When an O atom (bonded to 1 In and 2 Ga at 1.89 to 2.14 Å) in amorphous InGaZnO4 (cooled at 270 K/ps) (defect-free, quenched sample 6) is calculated with HSE06 on r2SCAN geometries (remark: such values missed their lab check; a learned potential made the glass), the oxygen-17 quadrupolar coupling C_Q is 5.61 MHz. When the band of the bend of OH bonded to Hf and Zr (mixed with the Hf-O stretch of OH bonded to Hf and Zr; the lower in wavenumber of 2 such; one mode per cell) at the reacting site after the step Hf-O-H* + ZrCl4 → Hf-O-ZrCl3* + HCl (earlier: HfCl4 binds at O-H and loses Cl as HCl, then H2O replaces the grafted group's Cl with OH, releasing HCl (three times)) on α-cristobalite SiO2(101) surface with 4.9 single silanol groups per nm² (in-plane cell area of 1.6 nm²) is calculated with DFT-PBEsol (remark: such values missed their lab check in r2SCAN+rVV10; the product may have lower forms), the harmonic vibrational frequency is 461 cm-1.